{"compound": "Hf4ZrS2Se8", "space_group": "P3m1", "system": "Ta substituting for Hf (site 4 of 4), 1 in 12", "method": "DFT-LDA", "theoretical energy gap between occupied and unoccupied states [eV]": 0.000}
{"compound": "GaAl5As3Sb3", "space_group": "Pm", "system": "neutral Sb vacancy (site 2 of 3), 24-atom cell", "method": "DFT (r2SCAN)", "theoretical energy gap between occupied and unoccupied states [eV]": 0.000}
{"compound": "Ge3Si4Sn", "space_group": "Amm2", "system": "neutral silicon monovacancy (next to 2 Ge, 1 Si and 1 Sn), 32-site supercell", "method": "GAM", "theoretical energy gap between occupied and unoccupied states [eV]": 0.000}
{"compound": "nevskite (bismuth monoselenide)", "system": "silver at the bismuth position (site 2 of 3), 1 out of 18", "method": "HSE06+D3(BJ)", "theoretical energy gap between occupied and unoccupied states [eV]": 0.000}
{"compound": "Hg2STe5Zn4", "space_group": "Cm", "system": "neutral mercury antisite on the zinc site (site 4 of 4), 36-site supercell", "method": "SG4", "theoretical energy gap between occupied and unoccupied states [eV]": 0.173}
{"compound": "In5RbS8", "space_group": "C2/m", "system": "phosphorus at the sulfur position (site 4 of 4), 1 out of 16", "method": "DD-r2SCANH", "theoretical energy gap between occupied and unoccupied states [eV]": 1.388, "net spin magnetisation per cell [μ_B]": 1, "maximum local spin moment [μ_B]": 0.443}
{"compound": "W3MoS6Se2", "space_group": "P-6m2", "system": "neutral S interstitial, 36-atom cell", "method": "r2SCAN+rVV10", "theoretical energy gap between occupied and unoccupied states [eV]": 0.052}
{"compound": "Na3NbS2Se2", "space_group": "Fmm2", "system": "bismuth at the selenium position, 1 out of 8", "method": "hybrid DFT (HSE06)", "theoretical energy gap between occupied and unoccupied states [eV]": 0.758, "net spin magnetisation per cell [μ_B]": 1, "maximum local spin moment [μ_B]": 0.364}
{"compound": "BeCu2Se4Si", "space_group": "I-42m", "system": "antimony at the selenium position, 1 out of 16", "method": "BEEF-vdW", "theoretical energy gap between occupied and unoccupied states [eV]": 0.000}
{"compound": "AgF6Na2Tl", "space_group": "R3", "method": "DD-RSH-CAM", "theoretical energy gap between occupied and unoccupied states [eV]": 5.851}
{"compound": "CsCl-type CoSc", "system": "aluminum at the cobalt position, 1 out of 16", "method": "DFT-LDA", "remark": "doubtful: the moment doesn't fit the electron count, so bands are partly filled on this k-mesh", "theoretical energy gap between occupied and unoccupied states [eV]": 0.000}
{"compound": "Cd2HgTe5Zn2", "space_group": "Cm", "system": "aluminum at the cadmium position (site 1 of 2), 1 out of 6", "method": "PBEsol+U", "theoretical energy gap between occupied and unoccupied states [eV]": 0.000}
{"compound": "BeCu2SiTe4", "space_group": "I-42m", "system": "cadmium at the copper position, dopant: Cd, 12.5%", "method": "vdW-DF3-opt1", "theoretical energy gap between occupied and unoccupied states [eV]": 0.000}
{"compound": "Pb7S6Se2Sn", "space_group": "P2/m", "system": "arsenic at the sulfur position (next to 4 Pb and 2 Sn), 1 out of 12", "method": "DFT (PBEsol)", "theoretical energy gap between occupied and unoccupied states [eV]": 0.000}
{"compound": "Cs2F4O2Os", "space_group": "C2/m", "system": "neutral oxygen monovacancy, 36-site supercell", "method": "hybrid DFT (HSE06)", "theoretical energy gap between occupied and unoccupied states [eV]": 1.479, "net spin magnetisation per cell [μ_B]": 2, "maximum local spin moment [μ_B]": 1.334}
{"compound": "Ga3InSb4", "space_group": "Pmm2", "system": "neutral gallium antisite on the antimony site (next to 4 Ga), 32-site supercell", "method": "optB88-vdW", "theoretical energy gap between occupied and unoccupied states [eV]": 0.000}
{"compound": "AgCuGeHgTe4", "space_group": "I-4", "system": "gallium at the germanium position, 1 out of 4", "method": "DFT (PBEsol)", "theoretical energy gap between occupied and unoccupied states [eV]": 0.000}
{"compound": "Ag2O4SiZn", "space_group": "Pc", "system": "sulfur at the oxygen position (site 1 of 4), 1 out of 16", "method": "DFT (PBEsol)", "theoretical energy gap between occupied and unoccupied states [eV]": 0.127}
{"compound": "As5Ga5InP", "space_group": "P2", "system": "oxygen at the arsenic position (site 3 of 3), 1 out of 10", "method": "hybrid DFT (HSE06)", "theoretical energy gap between occupied and unoccupied states [eV]": 0.000}
{"compound": "Zr2Br3Cl3", "space_group": "P-62m", "system": "Se substituting for Br, 1 in 9", "method": "HSE06+D3(BJ)", "theoretical energy gap between occupied and unoccupied states [eV]": 0.000}
{"compound": "RuAl2", "space_group": "Fddd", "system": "Sb substituting for Ru, 1 in 8", "method": "hybrid DFT (HSE06)", "theoretical energy gap between occupied and unoccupied states [eV]": 0.000}
{"compound": "SnGeSb4Te8", "space_group": "Pm", "system": "neutral Te-on-Sb antisite (site 2 of 4), 28-atom cell", "method": "HSE06+D3(BJ)", "theoretical energy gap between occupied and unoccupied states [eV]": 0.000}
{"compound": "CdHg2Zn2Se5", "space_group": "Cm", "system": "Ga substituting for Zn (site 1 of 2), 1 in 6", "method": "DFT-LDA", "theoretical energy gap between occupied and unoccupied states [eV]": 0.000}
{"compound": "As4In7P2Sb", "space_group": "P1", "system": "neutral arsenic antisite on the phosphorus site (site 2 of 2), 42-site supercell", "method": "M06-SX", "theoretical energy gap between occupied and unoccupied states [eV]": 0.000}
{"compound": "Ga3InPSb3", "space_group": "P1", "system": "arsenic at the antimony position (next to 3 Ga and 1 In), 1 out of 12", "method": "GAM", "theoretical energy gap between occupied and unoccupied states [eV]": 0.000}
{"compound": "O8TiV3", "space_group": "Pm", "system": "neutral oxygen monovacancy (site 4 of 8), 24-site supercell", "method": "HISS", "theoretical energy gap between occupied and unoccupied states [eV]": 0.692, "net spin magnetisation per cell [μ_B]": 8, "maximum local spin moment [μ_B]": 1.496}
{"compound": "LiLuC2O6", "space_group": "R-3", "system": "Hg substituting for Li, 1 in 4", "method": "DD-r2SCANH", "theoretical energy gap between occupied and unoccupied states [eV]": 3.122, "net spin magnetisation per cell [μ_B]": 1, "maximum local spin moment [μ_B]": 0.517}
{"compound": "Ca2O3Zn", "space_group": "Immm", "system": "neutral oxygen monovacancy (site 1 of 2), 30-site supercell", "method": "GW (G0W0@r2SCAN)", "theoretical energy gap between occupied and unoccupied states [eV]": 2.178}
{"compound": "As6In8PSb", "space_group": "Cm", "system": "neutral arsenic monovacancy (site 2 of 6), 32-site supercell", "method": "DFT (PBEsol)", "remark": "doubtful: it relaxed to a cell whose proportions differ from the given one's by over 8%", "theoretical energy gap between occupied and unoccupied states [eV]": 0.000}
{"compound": "BrK3O", "space_group": "P4/mbm", "system": "neutral bromine monovacancy, 30-site supercell", "method": "GW (G0W0@HSE06)", "theoretical energy gap between occupied and unoccupied states [eV]": 1.654}
{"compound": "CsO8S2V", "space_group": "P-3", "method": "PBE0-1/3", "theoretical energy gap between occupied and unoccupied states [eV]": 5.325, "maximum local spin moment [μ_B]": 1.692}
{"compound": "Ga3InS4", "space_group": "R3m", "system": "tin at the gallium position (site 1 of 3), 1 out of 12", "method": "HSE06+D3(BJ)", "theoretical energy gap between occupied and unoccupied states [eV]": 0.000}